Tl2Cr2PbO8 (#166), Cr_Tl⁰ center, 26-site supercell | DD-RSH-CAM | calculated widest gap near the Fermi level: 2.199 eV | calculated gap between filled and empty levels: 2.199 eV | net spin moment of the cell: 5 μB | largest spin moment on one atom: 2.407 μB
M'-LuTaO4 (P2/c), Hf substituting for Lu, 1 in 4 | r2SCAN | net spin moment of the cell: 1 μB
TiMoSi (#189) | PBEsol | density of states within about 0.2 eV of the Fermi level: 0.918 states/eV per atom | shear modulus (Hill average): 84.84 GPa | Young's modulus (Hill average): 222.7 GPa | elastic constant C11: 324.3 GPa | elastic constant C12: 153.9 GPa | elastic constant C13: 141.0 GPa
BaTiNiP2 (#119), Al_Ni center, 1 in every 5 substituted | PBEsol | calculated gap between filled and empty levels: 0.000 eV